First-principles data

formula	system	method	remark	energetically favored charge state across the whole 4H-SiC bandgap [e]
Si dangling bond (backed by three C) with added OH near the interface of SiO2 on the polar faces of 4H-SiC (model 3)	depth 0.7 Å in the 4H-SiC, SiO2 on Si-face (0001), interface 1	r2SCAN	one site in one model; shallow levels aren't counted; a lower structure may be missing; its depth differs with its charge	0.00